| Crystal | Case | Theory | Remark | r(O-O) [Å] | d(O–Ti_surf) [Å] | z coordinate relative to the highest non-hydrogen atom of the slab without adsorbate [Å] |
|---|---|---|---|---|---|---|
| (111) face of TiN with NH filling all positions of the missing next nitrogen layer | O atom (in HO2; bonded to O, and to Ti of the surface) of reacted O3 (split into HO2 (with H from the slab, on Ti) and O (on Ti)), adsorbed at a surface density of 1.08 × 10¹⁴ per cm² | r2SCAN+rVV10 | an idealized termination; other products may be lower | 1.46 | 1.93 | 2.6 |